{"formula": "hexagonal gadolinium indate", "sg": "P63cm, hexagonal", "case": "Mn(In), on 1 of 6 sublattice sites", "xc": "DFT-HSE06", "calculated largest gap near EF [eV]": 3.072, "calculated E_gap (HOMO-LUMO) [eV]": 3.072, "net spin magnetization integrated over the cell [μ_B]": 46, "maximum local spin moment [μ_B]": 6.844}
{"formula": "monoclinic Ca2MnSnSe4", "sg": "P2/m, monoclinic", "case": "V(Ca)^{0} (site 2 of 2), 32-atom host supercell", "xc": "DFT-r2SCAN", "calculated largest gap near EF [eV]": 1.443, "calculated E_gap (HOMO-LUMO) [eV]": 0.000}